Q: What does r2SCAN meta-GGA give for La3Ta2N6 (No. 139)?
A: The ρ is 8.57 g/cm3, the energy above the convex hull of competing phases is -148 meV per atom, the energy of cohesion is 6.76 eV/atom and the density of states at the Fermi energy is 0.16 per eV per atom.

Q: What does r2SCAN meta-GGA give for Mg3BN3 (P63cm)?
A: The net magnetization is 0.0 μB per atom.

Task: estimate the r2SCAN meta-GGA result for Ti2CN (No. 166).
Answer: V/N 10 Å³/atom

Q: What does r2SCAN meta-GGA give for Ge3TeS2 (No. 156)?
A: The splitting between the spin-up and spin-down conduction band minima is 0.00 eV, the energy separation to the next conduction band at the CBM is 0.50 eV, the smallest separation ΔE_min to the next band for near-edge hole states is 0.70 eV, the lowest hole effective mass in any crystal direction is 0.26 mₑ, the mh* along the heaviest direction is 0.46 mₑ and the splitting between the spin-up and spin-down valence band maxima is 0.00 eV.

Task: estimate the r2SCAN meta-GGA result for Zr3GaN (No. 63).
Answer: V/N 17 Å³/atom

Q: What does r2SCAN meta-GGA give for Al35SbAs36 (No. 164)?
A: The ΔEf is -0.3 eV/atom.

Q: What does the study of a defect (r²SCAN, against HSE06's band edges, with one trapped carrier's self-interaction removed) give for substitutional Al on the Ge site in Mg2GeS4 (No. 62)?
A: The defect formation energy E_f (EF at midgap, most favorable chemical potentials) is 0.07 eV and the formation energy of the defect on its preferred site (Fermi level at midgap, most favourable chemical potentials) is 0.07 eV.

Q: What does r2SCAN meta-GGA give for a Ru3Ge7(211) slab (No. 229)?
A: The surface energy per unit area is 1.2 J m-2.

Task: estimate the HSE06 hybrid DFT result for Li3ScO3 (No. 162).
Answer: computed smallest direct gap 6.14 eV

Q: What does r2SCAN meta-GGA give for ZrIn (No. 123)?
A: The ρ is 7.80 g/cm3, the energy of cohesion is 4.48 eV/atom and the density of states at the Fermi energy is 0.577 per eV per atom.

Q: What does r²SCAN+rVV10 give for a Na3InBi2(010) slab (No. 14)?
A: The surface energy per unit area is 0.5 J m-2.

Q: What does r2SCAN meta-GGA give for Li3LaPt2 (P6/mmm)?
A: The shear elastic modulus is 24 GPa and the Young's modulus of elasticity is 65 GPa.

Q: What does r2SCAN meta-GGA give for CsCuO2 (No. 63)?
A: The ΔEf is -1.1 eV/atom.

Task: estimate the HSE06 hybrid DFT result for Bi2TiO5 (No. 36).
Answer: ΔEf -1.9 eV/atom

Task: estimate the derived from a search for surface states (r²SCAN) result for 4H-silicon carbide (remark: may differ on a face or cut of like energy).
Answer: fraction of the bulk semilocal band gap retained at the surface 48 %

Q: What does r2SCAN meta-GGA give for a BaLa2PdO5(110) slab (No. 127)?
A: The surface energy per unit area is 1.3 J m-2.

Q: What does HSE06+D3 give for VW7S16 (P-6m2)?
A: The ΔEf is -0.9 eV/atom.

Q: What does HSE06 hybrid DFT give for SrSi2O5 (No. 64)?
A: The computed smallest direct gap is 6.30 eV, the ρ is 4.52 g/cm3 and the energy above the convex hull of competing phases is 151 meV per atom.

Task: estimate the r2SCAN meta-GGA result for layered perovskite strontium pyroniobate (No. 36).
Answer: net magnetization 0.0 μB per atom

Task: estimate the the study of a defect (r²SCAN+rVV10, against HSE06's band edges) result for an O interstitial in Cu2HgSiTe2Se2 (No. 5).
Answer: defect formation energy E_f (EF at midgap, most favorable chemical potentials) 2.43 eV and interstitial formation energy at mid-gap (elemental reference) -1.99 eV

Task: estimate the r²SCAN, against HSE06's band edges result for a N interstitial in Sc3IrO6 (No. 148).
Answer: donor ionization energy 3.08 eV, acceptor energy level EA measured from the top of the valence band 1.65 eV and depth ΔE of the deepest defect level from the closer of Ec and Ev 1.87 eV

Q: What does r²SCAN+rVV10 give for Cu2InGaTe2Se2 (C2)?
A: The ΔEf is -0.4 eV/atom.

Q: What does r²SCAN+rVV10 give for Rh2NbGa (No. 139)?
A: The ρ is 10.49 g/cm3, the energy above the convex hull of competing phases is -32 meV per atom, the energy of cohesion is 6.05 eV/atom and the density of states at the Fermi energy is 0.34 per eV per atom.

Task: estimate the r2SCAN meta-GGA result for Mn2FeSn (No. 44).
Answer: ρ 7.70 g/cm3, energy above the convex hull of competing phases 58 meV per atom, energy of cohesion 3.58 eV/atom and density of states at the Fermi energy 0.49 per eV per atom